Simulation summary

Rb$_2$SiP$_2$ (Ibam, No. 72) / MACE-MPA-0 (machine-learned potential) / formation enthalpy: -0.49 eV per atom
Zn$_2$Cd$_3$Te$_5$ (I$\bar{4}$m2, No. 119) / TASK / CBM effective mass: 0.14 m0
GaAl$_3$N$_3$P (Amm2, No. 38) / PBEsol / elastic Debye temperature θ$_D$: 666.1 K
Ti$_4$GaGe (P$\bar{6}$m2, No. 187) / HSE06 (remark: without LO-TO splitting) / highest Γ-point phonon frequency: 323 cm⁻¹
LaCuS$_2$ (P3m1, No. 156), +1.5% shear strain between [0001] and [1-100] / r²SCAN (remark: without LO-TO splitting) / highest Γ-point phonon frequency: 321 cm⁻¹
TiNbAu (P4/nmm, No. 129), at 16 GPa / SCAN+rVV10 / DOS within ~0.2 eV of E$_F$: 0.786 states/eV per atom
AgPN$_2$ (I$\bar{4}$2d, No. 122), at 8 GPa / r²SCAN / static ε$_r$: 10.5
Sr2SnSe3 (P-3m1) / MS0 / mean atomic volume: 30.2 Å^3/atom
Hf$_2$Au$_3$Li (P4mm, No. 99), on the lattice of Hf2Au3Cu / HSE06 / theoretical bandgap energy: 0.00 eV
LuRh2PtB (P4/mmm) / PBEsol / DOS within ~0.2 eV of E$_F$: 0.055 states/eV per atom / G$_{Hill}$: 90.65 GPa / E$_{Hill}$: 237.9 GPa / elastic constant C$_{11}$: 363.7 GPa / elastic constant C$_{12}$: 139.8 GPa / elastic constant C$_{13}$: 122.0 GPa
CsKLi$_4$AsP (Pmm2, No. 25) / r²SCAN (remark: doubtful) / hole effective mass (harmonic mean over directions): 0.509 m0
RbPbTlBr6 (P312) / r²SCAN / CBM effective mass: 1.10 m0
Na2SrSnI6 (R3) / PBEsol / formation enthalpy: -1.33 eV per atom
HfWTi$_2$Si$_4$ (Pm, No. 6), on the lattice of HfZrTi2Si4 / r²SCAN / average distance from each atom to its closest neighbor: 2.536 Å / average of the 7 shortest interatomic distances from the W site: 2.707 Å
BaIr$_2$BP (I4mm, No. 107) / PBEsol / ρ(300 K): 29.3 μΩ cm
SrPbP (P4/nmm, No. 129) / MACE-MPA-0 (machine-learned potential) / elastic constant C$_{44}$: 9.53 GPa / Poisson's ratio (Voigt–Reuss–Hill average): 0.290 / aggregate compressional wave velocity V$_P$: 2.967 km/s / shear sound speed (polycrystalline): 1.613 km/s / elastic Debye temperature θ$_D$: 170.7 K
marcasite-type RuN$_2$, +4.5% uniaxial strain along [001] / r²SCAN / largest N–ligand distance in the first coordination shell: 1.327 Å / avg. transverse strain ε$_T$: -0.822 %
Cu3Rh4Ge2 (P-3m1) / r²SCAN / minimum optical phonon frequency ω$_{min}$ at the Γ point (imaginary modes negative): 95.38 cm⁻¹
Be2CdZn2S5 (R3m), +1% biaxial strain in the (11-20) plane / PBEsol / strain energy: 1.738 meV atom⁻¹ / mean in-plane stress σ$_∥$ (positive = tensile): 1.527 GPa
CdN$_6$ (C2, No. 5) / PET-OMat-S (machine-learned potential) / mean atomic volume: 16.2 Å^3/atom
CuGaC$_4$N$_4$ (P$\bar{4}$3m, No. 215) / PBEsol / mean atomic volume: 19.5 Å^3/atom
TiMo$_2$SiC$_4$ (P3m1, No. 156) / r²SCAN / DOS within ~0.2 eV of E$_F$: 0.333 states/eV per atom
Mg$_3$Rh$_4$Al (P4/mmm, No. 123) / PET-OMat-S (machine-learned potential) / mean atomic volume: 14.7 Å^3/atom
Ag$_4$CaBi$_2$ (R$\bar{3}$m, No. 166) / LDA / mean atomic volume: 21.7 Å^3/atom
MgScRh (I4mm, No. 107) / HSE06 / minimum optical phonon frequency ω$_{min}$ at the Γ point (imaginary modes negative): 183.0 cm⁻¹
Ta$_2$Co$_3$Ru$_3$ (Fmmm, No. 69) / WC / DOS within ~0.4 eV of E$_F$: 1.088 states/eV per atom
CdHe$_2$SnF$_6$ (Fm$\bar{3}$m, No. 225) / HSE06 (remark: doubtful) / hole effective mass (harmonic mean over directions): 0.954 m0
KAlS$_2$ (I$\bar{4}$m2, No. 119) / PBEsol / CBM effective mass: 0.41 m0
LaCuAlSi$_2$ (I4mm, No. 107) / PBEsol / elastic constant C$_{33}$: 169.4 GPa / elastic constant C$_{44}$: 72.96 GPa / intraband plasma frequency ω$_p$ (isotropic average): 5.026 eV / intraband plasma energy for polarisation parallel to the basal plane: 5.773 eV / intraband plasma frequency ω$_p$ (E ∥ c): 3.021 eV / product of resistivity and electron mean free path, averaged over directions: 17.99 10⁻¹⁶ Ω m²
Li$_2$MgHgF$_6$ (R3, No. 146) / PBEsol / theoretical bandgap energy: 2.94 eV
Si$_2$AsN$_3$ (P2$_1$, No. 4) / SCAN (remark: doubtful: it includes the strain energy of another functional's geometry) / ΔH$_{mix}$ relative to SiN$_2$ (Pa$\bar{3}$) and SiAs$_2$ (Pa$\bar{3}$): 319.9 meV atom⁻¹
antifluorite Li$_2$O, +1.5% uniaxial strain along [001] / r2SCAN+D4 / strain energy: 1.192 meV atom⁻¹ / uniaxial normal stress (compression negative): 3.216 GPa